First-principles data

| Formula | Case | Theory | Remark | Harmonic vibrational wavenumber ν̃ [cm⁻¹] |
|---|---|---|---|---|
| SiO2 (amorphous, surface OH: 4.1 nm⁻²) | band of the O-H stretch of weakly hydrogen-bonded OH bonded to Si (one mode per cell) at the reacting site before the step O-H* + O-Ru(EtCp)* → (O)2Ru* + EtCpH (earlier: Ru(EtCp)(dmpd) binds at O-H and loses dmpd as Hdmpd; dmpd = 2,4-dimethylpentadienyl), in-plane cell area of 1.5 nm² | rev-vdW-DF2 | such values missed their lab check in r2SCAN+rVV10; one small patch, and a learned potential made the glass | 3612 |